formula & symmetry & system & functional & remark & result \\
\hline
BiWI & P$\bar{6}$m2 & - & LDA & - & density of states N(E) averaged over approximately E$_F$ ± 0.2 eV 0.863 states/eV per atom \\
Ga$_3$InN$_3$Sb & P3m1 & biaxially strained by -2.4% in the (0001) plane, cell otherwise fixed & r²SCAN & - & density of states N(E) averaged over approximately E$_F$ ± 0.2 eV 0.112 states/eV per atom \\
Ag$_3$Cu$_2$Au$_3$ & P$\bar{4}$m2 & biaxial ε$_∥$ = +3%, (001) plane & PBE & doubtful: the k-mesh, or the interpolation on it, may be too coarse & density of states N(E) averaged over approximately E$_F$ ± 0.2 eV 0.287 states/eV per atom \\
ordered InAs$_{0.5}$Sb$_{0.5}$ & C222 & -1.5% axial strain in the [100] direction & LDA & - & density of states N(E) averaged over approximately E$_F$ ± 0.2 eV 0.390 states/eV per atom; energy difference ΔE with respect to the unstrained lattice 1.136 meV atom⁻¹; applied uniaxial stress (σ > 0 for tension) -1.108 GPa \\